First-principles data

| Compound | Case | Method | Remark | H dissociation energy to an interstitial site 4.9 Å into GaN, EF at EV of GaN (positive if bound) [eV] | H binding energy, interstitial reference 4.9 Å into the GaN (positive = bound), EF at the GaN midgap [eV] | E_bind(H) w.r.t. H_i 4.9 Å into GaN, positive if bound, EF at CBM(GaN) [eV] |
|---|---|---|---|---|---|---|
| Ca on Ga's site with added H near the interface of Si3N4 on the polar faces of GaN | 3.0 Å into the GaN from interface 1, the Ga face, (0001), of GaN against Si3N4 | DFT-HSE06 | one site in one model; its depth differs with its charge; not checked against measurements | 0.93 | 1.61 | 1.61 |